When an O atom (bonded to 3 In and 1 Ga; 2.74 Å from the defect) at an O vacancy with one H 4.1 Å away (charge -1; as H on metal; the missing O was bonded to 1 In and 2 Ga; the metals nearest to the vacant site are In at 1.6 Å, In at 1.6 Å, In at 2.9 Å, In at 3.2 Å and Ga at 3.5 Å) in a-In-Ga-O (cation ratio In:Ga = 2:1) is calculated with DFT (r2SCAN) (remark: such values missed their lab check; a learned potential made the glass; metals trap two of the electrons, and in HSE06 such forms are almost never as stable as charge +1), the ¹⁷O C_Q is 1.69 MHz and the η_Q is 0.29.
We ran HSE06 on r2SCAN geometries on an O atom (bonded to 2 In and 1 Ga at 1.85 to 2.20 Å) in amorphous oxide with a metal composition of In:Ga:Zn = 5:1:3 (quenched structure 5, no defects) (remark: such values missed their lab check; a learned potential made the glass) and found that its ¹⁷O C_Q is 4.54 MHz.
When an O atom (bonded to 3 Ga; 2.93 Å from the defect) at an O vacancy holding one H (charge -1; as H on metal; the missing O was bonded to 1 In and 2 Ga; nearest metals Ga at 1.6 Å, Ga at 2.0 Å, In at 2.2 Å, Ga at 3.3 Å and Ga at 3.3 Å) in a-In-Ga-O (cation ratio In:Ga = 1:5) is calculated with HSE06 on r2SCAN geometries (remark: such values missed their lab check; a learned potential made the glass; metals trap two of the electrons, and in HSE06 such forms are almost never as stable as charge +1), the ¹⁷O C_Q is 5.70 MHz.
When an O atom (bonded to 3 In at 2.07 to 2.23 Å) (the higher in coupling of 2 such) in amorphous In2O3 (quenched structure 6, no defects) is calculated with HSE06 on r2SCAN geometries (remark: such values missed their lab check; a learned potential made the glass), the ¹⁷O C_Q is 6.10 MHz.
We ran HSE06 on r2SCAN geometries on an O atom (bonded to 2 Ga and 1 Zn; 3.26 Å from the defect) at an O vacancy with one H 3.0 Å away (charge -1; as H on metal; the missing O was bonded to 2 Ga and 2 Zn; the metals nearest to the vacant site are Ga at 1.1 Å, Ga at 1.7 Å, Zn at 2.5 Å, Ga at 3.2 Å and Zn at 3.4 Å) in a-Ga-Zn-O (cation ratio Ga:Zn = 2:1) (remark: such values missed their lab check; a learned potential made the glass; metals trap two of the electrons; includes a lasting rearrangement of the glass) and found that its ¹⁷O C_Q is 6.29 MHz.
We ran HSE06 on r2SCAN geometries on an O atom (bonded to 3 Ga; 3.24 Å from the defect) at interstitial H (charge -1; as H on metal; nearest metals Ga at 1.5 Å, Ga at 2.7 Å, Ga at 2.8 Å, Ga at 3.2 Å and Zn at 3.4 Å) in a-Ga-Zn-O (cation ratio Ga:Zn = 5:1) (remark: such values missed their lab check; a learned potential made the glass; usually not the lowest form at this charge) and found that its ¹⁷O C_Q is 6.03 MHz.
When an O atom (bonded to 3 In; 3.43 Å from the defect) at an O vacancy holding one H (charge +1; as H on metal; the missing O was bonded to 3 In; nearest metals In at 2.1 Å, In at 2.3 Å, In at 2.4 Å, Zn at 3.1 Å and In at 3.8 Å) in a-In-Zn-O (cation ratio In:Zn = 5:1) is calculated with DFT (r2SCAN) (remark: such values missed their lab check; a learned potential made the glass), the ¹⁷O C_Q is 4.29 MHz and the η_Q is 0.43.
We ran HSE06 on r2SCAN geometries on an O atom (bonded to 3 In and 1 Ga; 3.39 Å from the defect) at an O vacancy holding one H (charge -1; as H on metal; the missing O was bonded to 1 In, 1 Ga and 1 Zn; nearest metals Ga at 1.7 Å, Zn at 1.7 Å, In at 2.4 Å, Ga at 2.6 Å and In at 2.9 Å) in amorphous InGaZnO4 (remark: such values missed their lab check; a learned potential made the glass; it may ionize in a larger cell; metals trap two of the electrons, and in HSE06 such forms are almost never as stable as charge +1; the sign means little, as η is near 1) and found that its ¹⁷O C_Q is -2.33 MHz.
When an O atom (bonded to 4 Zn; 3.85 Å from the defect) at an O vacancy holding one H (charge -1; as H on metal; the missing O was bonded to 1 Ga and 3 Zn; nearest metals Zn at 1.6 Å, Zn at 2.2 Å, Zn at 2.2 Å, Ga at 2.3 Å and Zn at 3.3 Å) in amorphous Ga-Zn oxide (Ga:Zn = 1:5) is calculated with DFT (r2SCAN) (remark: such values missed their lab check; a learned potential made the glass; it may ionize in a larger cell; metals trap two of the electrons, and in HSE06 such forms are almost never as stable as charge +1; the sign means little, as η is near 1), the ¹⁷O C_Q is -1.76 MHz and the η_Q is 0.96.
When an O atom (neighbours Ga at 1.79 Å (which has 4 O), Ga at 1.84 Å (4 O), Zn at 2.00 Å (5 O); 3.18 Å from the defect) at an O vacancy holding one H (charge +1; as H on metal; the missing O was bonded to 2 Ga and 1 Zn; nearest metals Ga at 1.8 Å, Zn at 2.1 Å, Ga at 2.8 Å, Zn at 2.9 Å and Ga at 3.2 Å) in a-Ga-Zn-O (cation ratio Ga:Zn = 1:1) is calculated with DFT (r2SCAN) (remark: such values missed their lab check; a learned potential made the glass), the ¹⁷O C_Q is 5.43 MHz and the η_Q is 0.60.
We ran HSE06 on r2SCAN geometries on an O atom (bonded to 3 In; 3.56 Å from the defect) at interstitial H (charge -1; as H on metal; nearest metals Ga at 1.6 Å, In at 2.4 Å, In at 3.1 Å, In at 3.3 Å and Ga at 3.6 Å) in a-In-Ga-O (cation ratio In:Ga = 3:1) (remark: such values missed their lab check; a learned potential made the glass; usually not the lowest form at this charge; includes a lasting rearrangement of the glass) and found that its ¹⁷O C_Q is 5.56 MHz.
We ran DFT (r2SCAN) on an O atom (bonded to 1 In and 3 Zn; 3.34 Å from the defect) at an O vacancy (charge 0; the missing O was bonded to 1 In and 3 Zn; nearest metals In at 1.4 Å, Zn at 1.9 Å, Zn at 2.0 Å, Zn at 2.2 Å and Zn at 3.2 Å) in amorphous In-Ga-Zn oxide (In:Ga:Zn = 2:1:3) (remark: such values missed their lab check; a learned potential made the glass; the sign means little, as η is near 1) and found that its ¹⁷O C_Q is 0.89 MHz and its η_Q is 0.95.